DFT results

| Formula | Space group | System | Functional | Remark | Result | experimental value |
|---|---|---|---|---|---|---|
| NiCu | #194 | (10-10) face, 6.4 Å thick film | DFT (LDA) | - | workfunction 5.25 eV | - |
| LaNiCuSi2 | - | (100) film, about 8 Å thick (on the ordered crystal's own axes), with Zn for the outermost Cu | DFT-PBEsol | - | electronic density of states near the Fermi level (within about 0.2 eV) 0.524 states/eV per atom | - |
| SrZn2In | #160 | (11-20) face, 6.6 Å thick film | DFT-HSE06 | - | calculated band gap 0.00 eV | - |
| Ge3Si3C4 | #44 | indium substitutional on germanium (In_Ge) (site 1 of 3), 1-in-15 replacement | DFT (LDA) | doubtful: it includes the strain energy of another functional's geometry | substitutional energy 0.63 eV | - |
| FeIr3 | #123 | - | DFT-HSE06 | - | electronic density of states near the Fermi level (within about 0.4 eV) 0.687 states/eV per atom; maximum local spin moment 3.584 μ_B | - |
| Zr3Se | #82 | (110) face, 7.8 Å thick film | r2SCAN+D3(BJ) | - | surface energy per unit area 1.80 J/m2 | - |
| Sc2In3Ga3N8 | #8 | neutral nitrogen vacancy defect (Vac_N) (site 1 of 8), vs. pure elements, 32 atoms/cell | AM05 | doubtful: it includes the strain energy of another functional's geometry | E_form 2.41 eV | - |
| Heusler NbNi2Sn | - | neutral nickel vacancy defect (Vac_Ni), 32-atom supercell | r2SCAN+rVV10 | - | electronic density of states near the Fermi level (within about 0.4 eV) 0.599 states/eV per atom | - |
| Mg3PtGa3Ge2 | #189 | arsenic substitutional on germanium (As_Ge), As doping level: 25% | vdW-DF-C09 | - | electronic density of states near the Fermi level (within about 0.4 eV) 0.227 states/eV per atom | - |
| K3BiO4 | P-1 | (100) surface, 12.1 Å film | HISS+SOC | - | VBM depth below vacuum 6.03 eV | - |
| weberite-type Ca2Sb2O7 | - | tin substitutional on antimony (Sn_Sb) (site 1 of 2), 1-in-8 replacement | DFT-PBEsol | - | cell spin magnetic moment 1 μ_B; maximum local spin moment 0.170 μ_B | - |
| CoAg2Ni6Cu6 | #42 | - | DFT-PBEsol | - | formation energy per atom 0.12 eV/atom | - |
| HfTiAsP | #164 | germanium substitutional on arsenic (Ge_As), 1-in-8 replacement | DFT-r2SCAN | - | a-axis lattice constant 3.640 Å; lattice constant c 12.23 Å; ⟨d⟩ from the doped site to its 6 NNs 2.696 Å; volume change per atom 0.133 % | - |
| ZnPS3 | R-3 | sheet, 4 layers | BEEF-vdW | - | cleaving energy 0.21 J/m2 | - |
| Sr2TeH2 | #139 | (100) face, 12.3 Å thick film | DFT-PBEsol | - | E_vac − E_CBM 2.03 eV | - |
| Mg3N2 | #206 | - | DFT-HSE06 | - | calculated widest gap in the density of states around E_F 2.780 eV; calculated energy gap between occupied and unoccupied states 2.780 eV | band gap 2.8 eV (anti-bixbyite) |
| Sc2V2O7 | #12 | (010) face, 4.4 Å thick film | HISS | - | E_vac − E_CBM 1.80 eV | - |
| Rb2AgAuH6 | #139 | (100) face, 5.8 Å thick film | DFT-HSE06 | - | calculated band gap 3.93 eV | - |
| MnCdAl4O8 | F-43m | - | DD-r2SCANH | - | net magnetization 0.36 μ_B/atom | - |
| Sc3RuPt2 | P-3m1 | - | GAM | - | electronic density of states near the Fermi level (within about 0.2 eV) 0.705 states/eV per atom | - |
| Sc2FeC2 | #12 | (010) face, 9.2 Å thick film | DFT-r2SCAN | - | calculated band gap 0.00 eV | - |
| FeCo2B | #62 | (010) face, 6.5 Å thick film | DFT-HSE06 | - | net magnetization 1.54 μ_B/atom | - |
| MgCd2Hg2Te5 | #8 | neutral mercury vacancy defect (Vac_Hg) (site 1 of 2), vs. pure elements, 30 atoms/cell | DFT-PBEsol | doubtful | E_form 1.84 eV | - |
| TiGa6 | P63/mmc | neutral Ga-on-Ti antisite, 28-atom cell | HISS | - | electronic density of states near the Fermi level (within about 0.4 eV) 0.279 states/eV per atom | - |
| AgSbSeS2 | #8 | - | DFT-HSE06 | - | calculated band gap 0.00 eV | - |
| NbWS4 | #8 | tantalum substitutional on niobium (Ta_Nb) (site 1 of 2), 1-in-6 replacement | DFT-r2SCAN | - | electronic density of states near the Fermi level (within about 0.4 eV) 0.348 states/eV per atom | - |
| SrAuP | #198 | yttrium substitutional on strontium (Y_Sr), 1-in-8 replacement | DFT (LDA) | doubtful: it includes the strain energy of another functional's geometry | substitutional energy 0.29 eV | - |
| TaW3SSe7 | Cm | neutral Se vacancy (site 3 of 7), 24-atom cell | EV93 | - | electronic density of states near the Fermi level (within about 0.4 eV) 0.140 states/eV per atom | - |
| ZnCd4Se2S3 | #5 | - | PBEsol+D3 | - | median optical excitation energy 4.915 eV | - |
| W2MoSe2Te4 | #156 | - | r2SCAN+rVV10 | - | calculated widest gap in the density of states around E_F 0.483 eV; calculated energy gap between occupied and unoccupied states 0.483 eV | - |
| Ti4Ta4W3 | #12 | - | optPBE-vdW | - | calculated band gap 0.00 eV | - |
| 2H-NbSe2 | - | - | SCAN | - | electronic density of states near the Fermi level (within about 0.4 eV) 0.710 states/eV per atom | - |